Calculated properties

Q: What does DD-r²SCANH give for BiAt3 (space group R-3)?
A: The computed band gap is 2.55 eV.

Task: estimate the SOGGA result for Ga3Pt2SrBa (space group Cm).
Answer: computed band gap 0.00 eV

Q: What does vdW-DF3-opt1 give for CuCo4Se8 (space group F-43m) (uniaxial strain ε = +1.2% along [001])?
A: The computed band gap is 0.00 eV.

Q: What does B3LYP give for CH6F6N3As (space group R-3m) (at 3 GPa)?
A: The computed band gap is 5.06 eV.